{"formula": "MgBi2O5", "sg": "Cmcm", "case": "at 3 GPa", "xc": "GGA-PBEsol", "unit-cell parameter a [Å]": 4.235, "unit-cell edge length b [Å]": 10.61, "cell length c [Å]": 10.73, "ρ [g/cc]": 7.195, "mean nearest-neighbour (NN) spacing [Å]": 2.110, "shortest center-to-vertex distance in the O coordination polyhedron [Å]": 2.013}
{"formula": "tetragonal CsCaMn4As4", "sg": "P4/mmm", "xc": "GGA-PBE", "unit-cell parameter a [Å]": 3.994, "cell length c [Å]": 13.87}
{"formula": "Ni4AgAuSn2", "sg": "P4/mmm", "xc": "GGA-PBE", "unit-cell parameter a [Å]": 4.375, "cell length c [Å]": 6.218, "ρ [g/cc]": 10.84, "mean nearest-neighbour (NN) spacing [Å]": 2.681, "shortest center-to-vertex distance in the Ni coordination polyhedron [Å]": 2.679, "longest Ni–neighbour distance in the first coordination sphere [Å]": 2.688}
{"formula": "tetragonal GeScInSe4", "sg": "I-4m2", "case": "(001) biaxial strain, ε = +3%", "xc": "GGA-PBEsol", "unit-cell parameter a [Å]": 5.637, "cell length c [Å]": 10.80, "ρ [g/cc]": 5.305, "mean nearest-neighbour (NN) spacing [Å]": 2.673, "shortest center-to-vertex distance in the Sc coordination polyhedron [Å]": 2.657, "longest Sc–neighbour distance in the first coordination sphere [Å]": 2.819}
{"formula": "orthorhombic RbK5NiBi5", "sg": "Pmmn", "xc": "GGA-PBE", "unit-cell parameter a [Å]": 5.626, "unit-cell edge length b [Å]": 14.81, "cell length c [Å]": 12.14}
{"formula": "rhombohedral WMoN", "sg": "R3m", "xc": "GGA-PBEsol", "unit-cell parameter a [Å]": 2.875, "cell length c [Å]": 14.91, "ρ [g/cc]": 13.71, "mean nearest-neighbour (NN) spacing [Å]": 2.141, "shortest center-to-vertex distance in the Mo coordination polyhedron [Å]": 2.141, "longest Mo–neighbour distance in the first coordination sphere [Å]": 2.141}
{"formula": "orthorhombic LuCoSi", "sg": "Pnma", "xc": "GGA-PBE", "unit-cell parameter a [Å]": 6.668, "unit-cell edge length b [Å]": 4.097, "cell length c [Å]": 6.972}
{"formula": "orthorhombic CrWB2", "sg": "Amm2", "case": "(100) biaxial strain, ε = +2.4%", "xc": "DFT-LDA", "unit-cell parameter a [Å]": 2.928, "unit-cell edge length b [Å]": 3.102, "cell length c [Å]": 8.306, "ρ [g/cc]": 11.34, "mean nearest-neighbour (NN) spacing [Å]": 2.012, "shortest center-to-vertex distance in the B coordination polyhedron [Å]": 1.781}